Calculated properties

non-crystalline TiO2 with 4.1 surface OH groups per square nanometer, reaction O-[C3H9Si]* + Ru(EtCp)2 → O-Ru(EtCp)* + [C3H9Si]EtCp (Ru(EtCp)2 = bis(ethylcyclopentadienyl)ruthenium) at a full inhibitor layer of (dimethylamino)trimethylsilane (bound by SiMe3(NMe2) + H* → SiC3H9* + C2H7N; 3.4 per nm²), less one molecule per cell,, 1.46 nm² periodic slab, gas held at 10 Pa by transition-state theory on optB88-vdW//r²SCAN+rVV10 (remark: not checked against measurements; one patch of a glass that a learned potential made; with estimated vibrations) => log10(r_net / s⁻¹) per site at 150 °C, competing reactions neglected -37.5, log10(r_net / s⁻¹) per site at 250 °C, competing reactions neglected -30.6, log10(r_net / s⁻¹) per site at 350 °C, competing reactions neglected -25.9
pristine W(110), reaction 2 SiC4H11O3* → SiC4H10O3* + C4H10 + SiH2O3* at a full inhibitor layer of butyltrihydroxysilane (bound by Si(nBu)(OH)3 → SiC4H11O3* + ½ H2; 5.4 per nm²), supercell area of 1.48 nm² by transition-state theory on optB88-vdW//r²SCAN+rVV10 (remark: r2SCAN+rVV10 missed its lab check on layers' densities and losses; other bonds change too; the products may lie far above their lowest places) => log10(r_net / s⁻¹) per site at 150 °C, competing reactions neglected -13.1, log10(r_net / s⁻¹) per site at 250 °C, competing reactions neglected -8.0, log10(r_net / s⁻¹) per site at 350 °C, competing reactions neglected -4.4, log10(r_net / s⁻¹) per site at 450 °C, competing reactions neglected -1.9
OH-terminated a-SiO2 (4.1 groups/nm²) following O–H* + Mo[N(CH3)2]4(g) → O–Mo[N(CH3)2]3* + HN(CH3)2(g), reaction Mo(NMe2)3* + H2 → MoH(NMe2)2* + HNMe2, 1.45 nm² periodic slab, gas held at 10 Pa by transition-state theory on HSE06-D3(BJ)//r²SCAN+rVV10 (remark: not checked against measurements; a structure isn't fully relaxed; one patch of a glass that a learned potential made; the adsorbed molecule has a nearly broken bond; the slab has a lower form) => log10(r_net / s⁻¹) per site at 150 °C, competing reactions neglected -8.6, log10(r_net / s⁻¹) per site at 250 °C, competing reactions neglected -6.4, log10(r_net / s⁻¹) per site at 350 °C, competing reactions neglected -4.9, log10(r_net / s⁻¹) per site at 450 °C, competing reactions neglected -3.9
F-terminated amorphous HfO2 (6.7 F nm⁻²), reaction F* + SiMe3(NMe2) → NMe2* + SiMe3F (SiMe3(NMe2) = (dimethylamino)trimethylsilane), 1.19 nm² periodic slab, gas held at 10 Pa by transition-state theory on optB88-vdW//r²SCAN+rVV10 (remark: r2SCAN+rVV10 missed its lab check on sticking probabilities; one patch of a glass that a learned potential made; the slab has a lower form) => log10(r_net / s⁻¹) per site at 150 °C, competing reactions neglected -5.6, log10(r_net / s⁻¹) per site at 250 °C, competing reactions neglected -3.4, log10(r_net / s⁻¹) per site at 350 °C, competing reactions neglected -3.2, log10(r_net / s⁻¹) per site at 450 °C, competing reactions neglected -3.0
NH2/NH-terminated amorphous Si3N4 (4.3 NH2/nm², 4.3 NH/nm²), reaction [C5H7O2]* + TiCl4 → Cl* + [C5H7O2]TiCl3 at a full inhibitor layer of acetylacetone (enol) (bound by Hacac + NH2* → C5H7O2* + NH3; 3.4 per nm²), less one molecule per cell,, 1.16 nm² periodic slab, gas held at 10 Pa by transition-state theory on r²SCAN+rVV10 (remark: not checked against measurements; its edge-sharing tetrahedra may be unusually reactive; one patch of a glass that a learned potential made; the slab has a lower form; with estimated vibrations) => log10(r_net / s⁻¹) per site at 150 °C, competing reactions neglected -21.3, log10(r_net / s⁻¹) per site at 250 °C, competing reactions neglected -17.4, log10(r_net / s⁻¹) per site at 350 °C, competing reactions neglected -14.8
OH-terminated a-MoO3 (4.1 OH/nm²) as a model for molybdenum native oxide, reaction HfCp2Me2 → Hf(C5H5)2Me* + Me* (HfCp2Me2 = bis(cyclopentadienyl)dimethylhafnium), 1.46 nm² periodic slab, gas held at 10 Pa by transition-state theory on optB88-vdW//r²SCAN+rVV10 (remark: r2SCAN+rVV10 missed its lab check on sticking probabilities; an upper limit; from a constrained structure, not a true saddle; one patch of a glass that a learned potential made; with estimated vibrations) => log10(r_net / s⁻¹) per site at 150 °C, competing reactions neglected -1.7, log10(r_net / s⁻¹) per site at 250 °C, competing reactions neglected -1.8, log10(r_net / s⁻¹) per site at 350 °C, competing reactions neglected -1.8, log10(r_net / s⁻¹) per site at 450 °C, competing reactions neglected -1.9
pristine Cu(111), reaction HfCp(NMe2)3 → Hf(C5H5)(NMe2)2* + NMe2* (HfCp(NMe2)3 = (cyclopentadienyl)tris(dimethylamido)hafnium) at a full inhibitor layer of benzotriazole (bound by benzotriazole → C6H4N3* + ½ H2; 4.7 per nm²), 1.48 nm² periodic slab, gas held at 10 Pa by transition-state theory on rev-vdW-DF2//r²SCAN+rVV10 (remark: not checked against measurements; a surface atom is drawn up, over an unknown barrier; from a constrained structure, not a true saddle; the final products' energy is unknown; with estimated vibrations) => log10(r_net / s⁻¹) per site at 150 °C, competing reactions neglected -42.3, log10(r_net / s⁻¹) per site at 250 °C, competing reactions neglected -35.2, log10(r_net / s⁻¹) per site at 350 °C, competing reactions neglected -30.5
native oxide of tungsten, modeled as amorphous WO3 with 4.1 OH per nm², reaction O-H* + Ru(tmm)(CO)3 → O-Ru(CO)3(tmm·H)* (Ru(tmm)(CO)3 = tricarbonyl(trimethylenemethane)ruthenium), 1.46 nm² periodic slab, gas held at 10 Pa by transition-state theory on ωB97M-V//r²SCAN+rVV10 (remark: r2SCAN+rVV10 missed its lab check on sticking probabilities; one patch of a glass that a learned potential made; the product can fall back, so it assumes a further step that takes 1 s) => log10(r_net / s⁻¹) per site at 150 °C, competing reactions neglected -2.5, log10(r_net / s⁻¹) per site at 250 °C, competing reactions neglected -3.3, log10(r_net / s⁻¹) per site at 350 °C, competing reactions neglected -4.9, log10(r_net / s⁻¹) per site at 450 °C, competing reactions neglected -6.2
pristine Ru(0001), reaction HfCpCl3 → C5H4Cl3Hf* + H* (by C-H scission; HfCpCl3 = trichloro(cyclopentadienyl)hafnium) at a full inhibitor layer of butanethiol (bound by BuSH → C4H9S* + ½ H2; 5.7 per nm²), 1.57 nm² periodic slab, gas held at 10 Pa by transition-state theory on optB88-vdW//r²SCAN+rVV10 (remark: not checked against measurements; from a constrained structure, not a true saddle; the final products' energy is unknown; the inhibitors move aside, over an unknown barrier; with estimated vibrations) => log10(r_net / s⁻¹) per site at 150 °C, competing reactions neglected -62.5, log10(r_net / s⁻¹) per site at 250 °C, competing reactions neglected -50.9, log10(r_net / s⁻¹) per site at 350 °C, competing reactions neglected -43.0
bare TiN(100), reaction AlMe2(OiPr) → C5H12AlO* + H* (by C-H scission, on the surface's metal atoms; AlMe2(OiPr) = isopropoxodimethylaluminium), 1.16 nm² cell, gas at 10 Pa by transition-state theory on r²SCAN+rVV10 (remark: this method missed its lab check on sticking probabilities; assumes that the H is carried off) => log10(r_net / s⁻¹) per site at 150 °C, competing reactions neglected -8.9, log10(r_net / s⁻¹) per site at 250 °C, competing reactions neglected -4.8, log10(r_net / s⁻¹) per site at 350 °C, competing reactions neglected -2.0, log10(r_net / s⁻¹) per site at 450 °C, competing reactions neglected 0.0
pristine Mo(110), reaction MoO2Cl2 → MoO2Cl* + Cl* at a full inhibitor layer of acetylacetone (enol) (bound by Hacac → C5H7O2* + ½ H2; 3.3 per nm²), less one molecule per cell,, 1.54 nm² periodic slab, gas held at 10 Pa by transition-state theory on rev-vdW-DF2//r²SCAN+rVV10 (remark: not checked against measurements; from a constrained structure, not a true saddle; its electronic state is in doubt; the product can fall back, so it assumes a further step that takes 1 s; with estimated vibrations) => log10(r_net / s⁻¹) per site at 250 °C, competing reactions neglected -4.3, log10(r_net / s⁻¹) per site at 400 °C, competing reactions neglected -3.3, log10(r_net / s⁻¹) per site at 550 °C, competing reactions neglected -2.7
model native oxide of Cu: Cu2O(100), bridging OH coverage 5.6 per nm², reaction butanal → butanal* (bound by its C and its O), 1.43 nm² periodic slab, gas held at 10 Pa by transition-state theory on rev-vdW-DF2//r²SCAN+rVV10 (remark: this method missed its lab check on sticking probabilities; the product can fall back, so it assumes a further step that takes 1 s) => log10(r_net / s⁻¹) per site at 150 °C, competing reactions neglected -7.3, log10(r_net / s⁻¹) per site at 250 °C, competing reactions neglected -8.7, log10(r_net / s⁻¹) per site at 350 °C, competing reactions neglected -9.6, log10(r_net / s⁻¹) per site at 450 °C, competing reactions neglected -10.3
pristine Ir(111), reaction BuSH → SBu* + H* (by S-H scission; BuSH = butanethiol), 1.02 nm² periodic slab, gas held at 10 Pa by transition-state theory on rev-vdW-DF2//r²SCAN+rVV10 (remark: this method missed its lab check on sticking probabilities) => log10(r_net / s⁻¹) per site at 150 °C, competing reactions neglected 4.4, log10(r_net / s⁻¹) per site at 250 °C, competing reactions neglected 4.4, log10(r_net / s⁻¹) per site at 350 °C, competing reactions neglected 4.3, log10(r_net / s⁻¹) per site at 450 °C, competing reactions neglected 4.3
AlN(0001) with 3/4 ML NH2 and 1/4 ML NH3 on the top-layer Al atoms, reaction N-H* + Mo(NtBu)2(NMe2)2 → N-Mo(NtBu)2(NMe2)* + HNMe2 (Mo(NtBu)2(NMe2)2 = bis(tert-butylimido)bis(dimethylamido)molybdenum), 1.00 nm² periodic slab, gas held at 10 Pa by transition-state theory on ωB97M-V//r²SCAN+rVV10 (remark: r2SCAN+rVV10 missed its lab check on sticking probabilities; a lower path may exist; crowded by its periodic images; the polar slab has an unscreened field) => log10(r_net / s⁻¹) per site at 150 °C, competing reactions neglected -8.3, log10(r_net / s⁻¹) per site at 250 °C, competing reactions neglected -7.9, log10(r_net / s⁻¹) per site at 350 °C, competing reactions neglected -7.6, log10(r_net / s⁻¹) per site at 450 °C, competing reactions neglected -7.4
a-Al2O3 (OH coverage 7.2 nm⁻²) after O-H(surf) + Ru(PhEt)(Et-chd)(g) → O-Ru(PhEt)(Et-chd·H)(surf), reaction Ru(PhEt)(Et-chd·H)* + H2 → RuH(PhEt)(Et-chd·H)* + H* (with that H on an atom that held the fragment), 1.11 nm² periodic slab, gas held at 10 Pa by transition-state theory on ωB97M-V//r²SCAN+rVV10 (remark: not checked against measurements; a by-product's leaving isn't counted; a lower path may exist; a product has no bond to the surface, and might desorb; one patch of a glass that a learned potential made; other bonds change too; the adsorbed and transition states count from slightly different forms of the surface; the product can fall back, so it assumes a further step that takes 1 s; the reference surface relaxed to a lower form; the slab has a lower form; the surface rearranged as it relaxed; with estimated vibrations) => log10(r_net / s⁻¹) per site at 150 °C, competing reactions neglected -5.5, log10(r_net / s⁻¹) per site at 250 °C, competing reactions neglected -3.7, log10(r_net / s⁻¹) per site at 350 °C, competing reactions neglected -2.5, log10(r_net / s⁻¹) per site at 450 °C, competing reactions neglected -2.6
Si(100)-(2×1), with one H on each dimer atom, reaction GeH4 → GeH3* + H* (opening one of the surface's Si-Si bonds), 1.18 nm² cell, gas at 10 Pa by transition-state theory on ωB97M-V//r²SCAN+rVV10 (remark: r2SCAN+rVV10 missed its lab check on sticking probabilities) => log10(r_net / s⁻¹) per site at 150 °C, competing reactions neglected -26.5, log10(r_net / s⁻¹) per site at 250 °C, competing reactions neglected -20.9, log10(r_net / s⁻¹) per site at 350 °C, competing reactions neglected -17.1, log10(r_net / s⁻¹) per site at 450 °C, competing reactions neglected -14.4